Computed values

[TASK] platinum disulfide (PtS2) (R-3m, #166): hole mass (harmonic mean over directions) = 1.133 m_e
[r²SCAN] Cs2InCrI2Cl4 (I4/mmm): hole mass (harmonic mean over directions) = 0.183 m_e, largest spin moment on one atom = 2.947 μB
[SG4] NbS2F2 (P-1, #2) (remark: doubtful): hole mass (harmonic mean over directions) = 3.817 m_e
[GGA-PBEsol] Mg2Cd2S2TeSe (Pm, #6): hole mass (harmonic mean over directions) = 0.442 m_e, shear modulus (Hill average) = 14.91 GPa, Young's modulus (Hill average) = 40.75 GPa, highest zone-centre vibration of the computed cell = 359.3 cm⁻¹, energy of mixing from MgCdSSe and MgCdSTe in the Pmc21 structure = 7.807 meV/atom, Poisson's ratio (Hill average) = 0.366
[r2SCAN+D3(BJ)] Zr2N2AtI (C2/c, #15): hole mass (harmonic mean over directions) = 0.362 m_e, energy of mixing from ZrNAt and ZrNI in the Pmmn structure = -0.510 meV/atom
[r2SCAN+D4] SrCaHgP2 (Cmc21, #36): hole mass (harmonic mean over directions) = 0.251 m_e
[GGA-PBEsol] Ca3Ga2P4 (C2/c, #15): hole mass (harmonic mean over directions) = 0.277 m_e
[DFT-LDA] HfTeSe4 (C2/m, #12), sheet, 1 layer thick: hole mass (harmonic mean over directions) = 0.257 m_e
[r2SCAN+rVV10] germanium monoxide (GeO) (Imm2, #44), sheet, 2-layer stack (remark: doubtful): hole mass (harmonic mean over directions) = 3.076 m_e
[DFT-LDA] Al3PAsSb (C2221, #20): hole mass (harmonic mean over directions) = 0.279 m_e
[rVV10] InSbTe3 (Pnma, #62), sheet, 4-layer stack: hole mass (harmonic mean over directions) = 0.384 m_e
[MS-PBEl] Al4Si2SeS (I-4, #82): hole mass (harmonic mean over directions) = 0.631 m_e, energy of mixing from Al2SiS and Al2SiSe in the I-42d structure = 3.302 meV/atom
[r2SCAN+rVV10] Mg3Se2S (Pm, #6): hole mass (harmonic mean over directions) = 0.684 m_e
[r2SCAN+D3(BJ)] PoBiBr (P3m1, #156), sheet, 1 layer thick (remark: doubtful): hole mass (harmonic mean over directions) = 0.501 m_e
[PBEsol+D3(BJ)] CdZnS2 (Cm, #8): hole mass (harmonic mean over directions) = 0.447 m_e
[DFT-LDA] CoAlCl6 (C2, #5) (remark: doubtful): hole mass (harmonic mean over directions) = 3.957 m_e